r2SCAN+rVV10 gives TiMoS<sub>3</sub>Se (Cm) a ρ<sub>calc</sub> of 4.623 g/cm3, an average nearest-neighbor distance of 2.418 Å, an a of 13.24 Å, a unit-cell edge length b of 3.319 Å, a unit-cell parameter c of 5.774 Å and a conventional unit cell angle β of 115.4 °.
r²SCAN predicts that ZnPdCuSn (I-4m2) has a ρ<sub>calc</sub> of 9.540 g/cm3, an average nearest-neighbor distance of 2.752 Å, an a of 3.892 Å, a unit-cell parameter c of 8.138 Å and an average Zn-site bond length (12 nearest neighbors) of 2.794 Å.
r²SCAN gives In<sub>3</sub>SbS<sub>3</sub> (Cm) a ρ<sub>calc</sub> of 4.285 g/cm3, an average nearest-neighbor distance of 2.505 Å, an a of 14.42 Å, a unit-cell edge length b of 4.197 Å, a unit-cell parameter c of 7.354 Å and a conventional unit cell angle β of 101.5 °.
HSE gives ZnCdAs<sub>2</sub>P<sub>2</sub> (P1) a ρ<sub>calc</sub> of 4.909 g/cm3, an average nearest-neighbor distance of 2.386 Å, a mean interatomic distance between cadmium and its 4 nearest neighbouring atoms of 2.689 Å and a mean interatomic distance between zinc and its 4 nearest neighbouring atoms of 2.506 Å.
r²SCAN gives TaV<sub>2</sub>CN<sub>2</sub> (Cm) a ρ<sub>calc</sub> of 9.348 g/cm3, an average nearest-neighbor distance of 2.071 Å, an a of 7.362 Å, a unit-cell edge length b of 2.857 Å, a unit-cell parameter c of 5.605 Å and a conventional unit cell angle β of 103.3 °.
r²SCAN gives Ag<sub>2</sub>HgO<sub>4</sub> (I4<sub>1</sub>/a) a ρ<sub>calc</sub> of 8.887 g/cm3, an average nearest-neighbor distance of 2.063 Å, an a of 5.954 Å, a unit-cell parameter c of 10.13 Å and an average Hg-site bond length (8 nearest neighbors) of 2.500 Å.
r²SCAN predicts that MnNi<sub>7</sub> (Fm-3m) has a ρ<sub>calc</sub> of 8.931 g/cm3, an average nearest-neighbor distance of 2.483 Å, an a of 7.023 Å and an average Mn-site bond length (12 nearest neighbors) of 2.483 Å.
r2SCAN+D3(BJ) predicts that Zr<sub>2</sub>SSe<sub>3</sub> (Pm) has a ρ<sub>calc</sub> of 5.021 g/cm3, an average nearest-neighbor distance of 2.623 Å, an a of 6.112 Å, a unit-cell edge length b of 3.756 Å, a unit-cell parameter c of 6.503 Å and a conventional unit cell angle β of 90.13 °.
GGA-PBEsol predicts that Ce2O2S (P-3m1) has a ρ<sub>calc</sub> of 6.480 g/cm3, an average nearest-neighbor distance of 2.454 Å, an a of 3.902 Å, a unit-cell parameter c of 6.691 Å and an average Ce-site bond length (4 nearest neighbors) of 2.337 Å. When Ce2O2S (P-3m1) is measured, the density is 6.01 g/cm³ (X-ray) and a = 4.01, c = 6.83 Å (Ce2O2S type).
r²SCAN predicts that MgAsTe (Pmn2<sub>1</sub>) has a ρ<sub>calc</sub> of 4.868 g/cm3, an average nearest-neighbor distance of 2.579 Å, an a of 3.732 Å, a unit-cell edge length b of 5.888 Å, a unit-cell parameter c of 7.041 Å and an average Mg-site bond length (6 nearest neighbors) of 2.863 Å.
HSE gives MgZn<sub>4</sub>S<sub>3</sub>Te<sub>2</sub> (Cm) a ρ<sub>calc</sub> of 4.425 g/cm3, an average nearest-neighbor distance of 2.421 Å, an a of 13.50 Å, a unit-cell edge length b of 4.086 Å, a unit-cell parameter c of 9.994 Å and a conventional unit cell angle β of 119.8 °.
r²SCAN predicts that RbNa<sub>2</sub>SbSeS<sub>3</sub> (Cm) has a ρ<sub>calc</sub> of 3.061 g/cm3, an average nearest-neighbor distance of 2.606 Å, an a of 8.607 Å, a unit-cell edge length b of 10.10 Å, a unit-cell parameter c of 6.821 Å and a conventional unit cell angle β of 128.4 °.
r²SCAN predicts that Cd3PbS3Te (P3m1) has a ρ<sub>calc</sub> of 5.300 g/cm3, an average nearest-neighbor distance of 2.622 Å, an a of 4.339 Å, a unit-cell parameter c of 14.76 Å and an average Pb-site bond length (4 nearest neighbors) of 2.849 Å.
r²SCAN gives MoWRh<sub>4</sub>Cu<sub>2</sub> (Cmmm) a ρ<sub>calc</sub> of 12.48 g/cm3, an average nearest-neighbor distance of 2.654 Å, an a of 5.479 Å, a unit-cell edge length b of 7.259 Å, a unit-cell parameter c of 5.479 Å and a mean interatomic distance between tungsten and its 12 nearest neighbouring atoms of 2.682 Å.
r²SCAN predicts that Pt<sub>6</sub>CuSb (Fm-3m) has a ρ<sub>calc</sub> of 18.16 g/cm3, an average nearest-neighbor distance of 2.798 Å, an a of 7.915 Å and an average Cu-site bond length (12 nearest neighbors) of 2.798 Å.
r²SCAN gives Au<sub>2</sub>GaSb (R-3m) a ρ<sub>calc</sub> of 11.63 g/cm3, an average nearest-neighbor distance of 2.712 Å, an a of 4.031 Å, a unit-cell parameter c of 17.82 Å and an average Ga-site bond length (6 nearest neighbors) of 2.658 Å.
r2SCAN+rVV10 gives PbPtS<sub>3</sub>Te (P3m1) a ρ<sub>calc</sub> of 7.320 g/cm3, an average nearest-neighbor distance of 2.662 Å, an a of 3.608 Å, a unit-cell parameter c of 12.60 Å and an average Pb-site bond length (3 nearest neighbors) of 2.627 Å.
r²SCAN gives Zr2Ti2PbGa (I4mm) a ρ<sub>calc</sub> of 7.576 g/cm3, an average nearest-neighbor distance of 2.812 Å, an a of 3.967 Å, a unit-cell parameter c of 15.46 Å and an average Ga-site bond length (9 nearest neighbors) of 2.817 Å.
r²SCAN gives Ba<sub>5</sub>SSe<sub>4</sub> (Immm) a ρ<sub>calc</sub> of 4.773 g/cm3, an average nearest-neighbor distance of 3.282 Å, an a of 4.666 Å, a unit-cell edge length b of 6.607 Å, a unit-cell parameter c of 23.35 Å and an average Ba-site bond length (6 nearest neighbors) of 3.302 Å.
r²SCAN gives CsKNb<sub>2</sub>O<sub>6</sub> (R3m) a ρ<sub>calc</sub> of 5.333 g/cm3, an average nearest-neighbor distance of 2.063 Å, an a of 5.833 Å, a unit-cell parameter c of 14.38 Å, a mean interatomic distance between potassium and its 12 nearest neighbouring atoms of 2.928 Å and a mean interatomic distance between cesium and its 12 nearest neighbouring atoms of 2.926 Å.
GGA-PBEsol gives NaCdCl<sub>3</sub> (Pm-3m) a ρ<sub>calc</sub> of 2.966 g/cm3, an average nearest-neighbor distance of 2.780 Å, an a of 5.134 Å and an average Na-site bond length (12 nearest neighbors) of 3.631 Å.
r²SCAN predicts that Ag<sub>2</sub>SI<sub>4</sub> (I4/m) has a ρ<sub>calc</sub> of 5.149 g/cm3, an average nearest-neighbor distance of 2.774 Å, an a of 7.858 Å, a unit-cell parameter c of 7.892 Å and an average S-site bond length (4 nearest neighbors) of 2.736 Å.
r²SCAN predicts that BaTaO<sub>3</sub> (P4/mmm) has a ρ<sub>calc</sub> of 8.879 g/cm3, an average nearest-neighbor distance of 2.215 Å, an a of 4.094 Å, a unit-cell parameter c of 4.087 Å and an average Ba-site bond length (12 nearest neighbors) of 2.893 Å.
HSE predicts that sodium nitrate (Pmmn) has a ρ<sub>calc</sub> of 2.284 g/cm3, an average nearest-neighbor distance of 1.499 Å, an a of 4.899 Å, a unit-cell edge length b of 5.561 Å, a unit-cell parameter c of 4.537 Å and an average Na-site bond length (16 nearest neighbors) of 3.010 Å. In the lab, NaNO3 (R-3c) shows a density of 2.25 g/cm³ (298 K).
HSE gives aluminum niobate (F-43m) a ρ<sub>calc</sub> of 2.176 g/cm3, an average nearest-neighbor distance of 1.760 Å, an a of 8.249 Å and an average Nb-site bond length (4 nearest neighbors) of 1.825 Å.
r²SCAN predicts that ScInN2 (R3m) has a ρ<sub>calc</sub> of 5.195 g/cm3, an average nearest-neighbor distance of 2.121 Å, an a of 3.497 Å, a unit-cell parameter c of 34.00 Å and an average In-site bond length (4 nearest neighbors) of 2.159 Å.
r²SCAN predicts that La2NiGa (P4/mmm) has a ρ<sub>calc</sub> of 6.898 g/cm3, an average nearest-neighbor distance of 3.125 Å, an a of 3.629 Å, a unit-cell parameter c of 7.427 Å and an average La-site bond length (14 nearest neighbors) of 3.378 Å.
r²SCAN predicts that CdInSbSe (R3m) has a ρ<sub>calc</sub> of 5.519 g/cm3, an average nearest-neighbor distance of 2.712 Å, an a of 4.517 Å, a unit-cell parameter c of 21.87 Å and an average Sb-site bond length (4 nearest neighbors) of 2.786 Å.
GGA-PBEsol gives Y2Cu2Te3S (Cm) a ρ<sub>calc</sub> of 6.074 g/cm3, an average nearest-neighbor distance of 2.533 Å, an a of 15.18 Å, a unit-cell edge length b of 4.110 Å, a unit-cell parameter c of 7.150 Å and a conventional unit cell angle β of 118.1 °.
r²SCAN predicts that CaY<sub>3</sub>Pt<sub>4</sub>Mg<sub>2</sub> (C2) has a ρ<sub>calc</sub> of 8.727 g/cm3, an average nearest-neighbor distance of 2.790 Å, an a of 7.313 Å, a unit-cell edge length b of 8.430 Å, a unit-cell parameter c of 7.307 Å and a conventional unit cell angle β of 106.4 °.
r²SCAN gives Co<sub>2</sub>VSi<sub>3</sub> (P-4m2) a ρ<sub>calc</sub> of 5.440 g/cm3, an average nearest-neighbor distance of 2.319 Å, an a of 3.755 Å, a unit-cell parameter c of 5.478 Å and an average V-site bond length (4 nearest neighbors) of 2.309 Å.
r²SCAN predicts that Ni3Si (I4/mmm) has a ρ<sub>calc</sub> of 8.117 g/cm3, an average nearest-neighbor distance of 2.429 Å, an a of 3.548 Å, a unit-cell parameter c of 6.637 Å and an average Si-site bond length (12 nearest neighbors) of 2.455 Å. In the lab, Ni3Si (Pm-3m) shows a density of 7.87 g/cm³.